DFT results

Compound	System	Method	Remark	Stable charge with the Fermi level at the VBM of amorphous Si3N4 [e]	Stable charge with the Fermi level at the CBM of amorphous Si3N4 [e]
substitutional P on the Si site near the Si3N4 surface covered with SiO2	0.9 Å from interface 2 in a-SiO2, coordinated by 1 N and 3 O	TASK	one site in one model; shallow levels aren't counted	1	-1